First-principles data

r2SCAN+rVV10 predicts that Hf(NMe2)4 adsorbed on bare NiO(100) (coverage 0.73 per nm², intact) (remark: no Hubbard U) has a length of the shortest adsorbate-to-surface Hf-Ni bond of 2.79 Å, a length of the shortest adsorbate-to-surface N-Ni bond of 2.08 Å, a length of the shortest adsorbate-to-surface Hf-O bond of 2.18 Å, a largest Δr(Hf–N) upon adsorption of 0.144 Å, a largest Δr(C–N) upon adsorption of 0.020 Å and a largest Δr(C–H) upon adsorption of -0.014 Å.